Calculated properties

EAM (force field) run on TiWNiAl5 (P2) (remark: doubtful: it relaxed to a cell whose proportions differ from the given one's by over 8%) finished: V/N = 16 Å³ per atom
HSE06+D3 run on C3ClBrTe3 (P2_1/c), at 4 GPa finished: V/N = 22 Å³ per atom
PET-MAD-S 1.6 (machine-learned potential) run on Ga3AlNAs3 (R3m) finished: V/N = 20 Å³ per atom
r²SCAN+rVV10 run on HfMoSeTe3 (P-6m2) finished: V/N = 27 Å³ per atom